Within PBEsol with spin–orbit coupling, SrPtIn2 [Cmcm] is found to have a resistivity at 300 K (a) of 21 μΩ cm, a resistivity at 300 K (b) of 30 μΩ cm and a resistivity at 300 K (c) of 19 μΩ cm.
Within DFT-r2SCAN, orthorhombic Sc$_2$PdCuGa$_4$ [Amm2] is found to have a resistivity at 300 K (a) of 50 μΩ cm, a resistivity at 300 K (b) of 22 μΩ cm and a resistivity at 300 K (c) of 25 μΩ cm.